LDA gives an oxygen atom occupying a sulfur lattice site (4-fold site) in rhombohedral Mo₃S₄ (R3̄) (1 in 16) (remark: doubtful: it includes the strain energy of another functional's geometry) an energy of substitution of -0.77 eV.
r2SCAN gives a niobium atom occupying an iridium lattice site in orthorhombic CuNiIrS₄ (Imma) (1 in 4) a lattice parameter along the a axis of 6.903 Å, a unit-cell edge length b of 6.854 Å, a length of lattice vector c of 9.744 Å, a doped-site bond distance d_avg, averaged over the 6 nearest neighbours of 2.468 Å and a relative change in mean atomic volume of 0.833 %.
LDA predicts that monoclinic Li₂MgZrSe₄ (P2/m) has a theoretical bandgap energy of 0.42 eV.
vdW-DF-C09 predicts that a (1 0 0)-oriented tetragonal ScGeO surface (P4/nmm) (9.2 Å film) has a mean density of states in a window of roughly ±0.2 eV centred on EF of 0.169 states/eV per atom.
r2SCAN-L gives NbWSe4 (Pm) a theoretical bandgap energy of 0.00 eV.
rVV10 gives a vanadium atom occupying a tungsten lattice site (site 2 of 2) in hexagonal ordered W₀.₅Mo₀.₅S₁.₅Se₀.₅ (P6̄m2) (1 in 6) (remark: doubtful) a net spin magnetisation per cell of 0.200 μ_B and a largest atomic spin magnetic moment of 0.105 μ_B.
r2SCAN predicts that an antimony atom occupying a magnesium lattice site in monoclinic ordered Mg₀.₄Cd₀.₆S₀.₂Te₀.₈ (Cm) (1 in 6) has a lattice parameter along the a axis of 7.830 Å, a unit-cell edge length b of 22.74 Å, a length of lattice vector c of 4.513 Å, a mean shortest interatomic distance from the doping site of 2.769 Å and a relative change in mean atomic volume of 1.653 %.
r2SCAN gives monoclinic Cs₂CdPbO₄ (P2/m) a Debye temperature ΘD from the average sound velocity of 274.9 K.
r2SCAN gives a bismuth atom occupying a tellurium lattice site (site 1 of 2) in orthorhombic ordered Cd₀.₅Hg₀.₅Se₀.₂₅Te₀.₇₅ (Pmm2) (1 in 12) (remark: doubtful) an energy of substitution of 1.63 eV.
MACE-MPA-0 (machine-learned potential) gives a lithium atom occupying a palladium lattice site in tetragonal SrRhPdP₂ (I4̄m2) (1 in 5) an energy of substitution of -0.35 eV.
r2SCAN+D3(BJ) predicts that a neutral vacancy on the phosphorus sublattice (site 4 of 5) in monoclinic SbP₅ (Cm) (60-atom cell, Sb-rich) has a ΔEf of 1.49 eV.
N12 predicts that a neutral Ti vacancy (next to 8 Cu and 4 Ti) in Ti3AgCu4 (Pmm2) (32-atom cell, from the pure elements) (remark: doubtful: it includes the strain energy of another functional's geometry) has a ΔEf of 1.89 eV.
r2SCAN gives hexagonal WRh₅ (P6̄2m) a mean density of states in a window of roughly ±0.2 eV centred on EF of 1.013 states/eV per atom.
PBEsol gives tetragonal Ir₃Rh₂ (I4/mmm) a volume per atom of 13.8 Å³/atom.
r2SCAN+rVV10 predicts that a (112̄0)-oriented rhombohedral Ni₃Ag₃Sn₂ surface (R3̄m) (10.9 Å film) has a WF of 4.65 eV.
LDA gives a neutral V-on-Ti antisite in Ti2VC (P63/mmc) (32-atom cell, from the pure elements) (remark: doubtful: it includes the strain energy of another functional's geometry) a ΔEf of 0.22 eV.